DFT results

[SCAN+rVV10] Y₂PdGa [P2₁/m, #11]: average DOS within approximately ±0.4 eV of the Fermi level = 0.634 states/eV per atom
[r2SCAN] In₆Ga₂PNAs₆ [P1, #1]: mass per unit volume = 5.531 g/cm³, nearest-neighbor distance averaged over all atoms = 2.395 Å, lattice constant a = 7.136 Å, b-axis lattice constant = 8.251 Å, c-axis lattice parameter = 8.253 Å, average distance between N and its 4 nearest neighbours = 2.216 Å
[PBEsol+SOC] Li₃NdBi₂(101̄0) slab [P3̄m1, #164], film 4.0 angstroms in thickness: average DOS within approximately ±0.2 eV of the Fermi level = 1.284 states/eV per atom, highest spin moment of any atom = 3.162 μB, largest absolute orbital contribution to an atom's magnetic moment = 2.846 μB
[PET-OMat-S (machine-learned potential)] Mn₂Fe₅(100) slab [P1̄, #2], film 8.7 angstroms in thickness: specific surface energy = 2.73 J/m²
[r2SCAN+D3(BJ)] Hf₃V₂S₁₀ [C2/m, #12], freestanding sheet, 2 ML: average DOS within approximately ±0.2 eV of the Fermi level = 0.311 states/eV per atom, near-EF spin polarization = 89.78 %, highest spin moment of any atom = 1.180 μB
[r2SCAN] Hg₂Zn₂S₃Te [Pm, #6]: lattice constant a = 7.116 Å, b-axis lattice constant = 4.095 Å, c-axis lattice parameter = 13.62 Å
[HSE06] Ni₅B₃ [Fmmm, #69], substitutional Au impurity at the Ni site (AuNi) (4-fold site), substituted fraction x = 1/20: substitutional energy = 2.75 eV
[HSE12s] tungsten(VI) dichloride dioxide [Cc, #9], freestanding sheet, thickness 1 layer: E_vac − E_VBM = 9.18 eV
[PBEsol] V2Pt9Au [P4/mmm], Ni substituting for Pt (site 4 of 4), 1 in 18: substitutional energy = 0.12 eV
[r2SCAN] Au₁₂AgZn₃ [P4/mmm, #123]: lattice constant a = 4.098 Å, c-axis lattice parameter = 16.04 Å
[HSEsol] Hf2CuGe [P21/m], (110) surface, 9.0 Å film (remark: doubtful: it includes the strain energy of another functional's geometry): specific surface energy = 2.39 J/m²
[rev-vdW-DF2] Mg2Rh5GaB2 [P4/mbm]: average DOS within approximately ±0.4 eV of the Fermi level = 0.287 states/eV per atom
[r2SCAN+rVV10] PtPd₂Ni₅ [Pmm2, #25], neutral Pd on the Pt site (PdPt), calculated in a cell of 32 atoms: highest spin moment of any atom = 0.926 μB
[LDA] ThOHCl [R3̄m, #166] (remark: doubtful: it includes the strain energy of another functional's geometry): heat of formation = -2.61 eV atom⁻¹
[PBEsol+DMFT] cubic Laves phase ZrCo₂, neutral Co vacancy defect (VCo), calculated in a cell of 24 atoms: largest paramagnetic-state d-shell local moment at long times = 0.281 μB, instantaneous d-shell moment (maximum over sites) = 1.494 μB
[HSE06+D3(BJ)] NbWSnS₆ [Cm, #8]: average DOS within approximately ±0.2 eV of the Fermi level = 0.272 states/eV per atom
[HSEsol] Co₂FeAl [Fm3̄m, #225], substitutional Ge impurity at the Al site (GeAl), substituted fraction x = 1/8: total magnetic moment per cell = 41.01 μB, highest spin moment of any atom = 3.178 μB
[vdW-DF-cx] Hf₃NbCN₂(010) slab [Imm2, #44], film 6.8 angstroms in thickness: average DOS within approximately ±0.2 eV of the Fermi level = 0.400 states/eV per atom
[r2SCAN] Sr₂CuFeO₃S [P4/nmm, #129], substitutional Y impurity at the Sr site (YSr) (9-fold site), 25% Y doping: lattice constant a = 3.915 Å, volumetric strain based on volume per atom = -1.183 %
[HSE06] Pb₅S₂Te₃ [R3̄m, #166], substitutional Al impurity at the Pb site (AlPb) (site 1 of 3), substituted fraction x = 1/20: calculated widest band gap in the vicinity of the Fermi level = 0.749 eV, calculated highest occupied to lowest unoccupied eigenvalue gap = 0.000 eV
[r2SCAN] Ru3PtGeSi3, (110) film, about 11 Å thick, with Ga for the outermost Si: average DOS within approximately ±0.2 eV of the Fermi level = 0.330 states/eV per atom
[vdW-DF3-opt2] La2Cu2O5 [Pbam], Y substituting for La, 1 in 8: average DOS within approximately ±0.4 eV of the Fermi level = 0.247 states/eV per atom
[HSE06] Ba2HfTaO6 [Fm-3m], K substituting for Ba, 1 in 8: substitutional energy = 0.34 eV
[PBEsol] IrAlO4 [P21/c]: average DOS within approximately ±0.4 eV of the Fermi level = 0.373 states/eV per atom
[PBEsol] SrLa3Zn2 [P4/mmm], Mg substituting for Zn, 1 in 8: substitutional energy = 0.49 eV
[MEAM (force field)] CrNi₅ [P6̄2m, #189]: wavenumber of the lowest-lying optical phonon at the Brillouin zone centre (negative if imaginary) = 150.8 cm-1
[r2SCAN] WMo₅C₃ [Cm, #8], neutral C vacancy defect (VC) (next to 4 Mo and 2 W), calculated in a cell of 36 atoms: average outward relaxation of the first-neighbor shell around the defect = -0.059 Å, maximum atomic displacement in the host lattice = 0.082 Å
[HSE06] HfTiC₂, (100)-oriented film, around 10 Å thick, {110} surface in the parent cubic setting, substitutional Nb on the outermost Ti sites: WF = 3.74 eV
[r2SCAN] RhIn4 [P4/mmm]: calculated band-gap energy = 0.00 eV
[v2-sregTM] YAu₂Al₄Si [P4/nmm, #129], neutral Si on the Au site (SiAu) (5-fold site), calculated in a cell of 32 atoms: average DOS within approximately ±0.4 eV of the Fermi level = 0.303 states/eV per atom
[r2SCAN] ZrRhCuSi2 [I-4m2], neutral Zr-on-Cu antisite, 25-atom cell, from the pure elements: formation enthalpy = 0.48 eV
[r2SCAN+rVV10] Na₃Li₃Zn₂NiO₆ [P31m, #157]: magnetization M = 0.13 μB/atom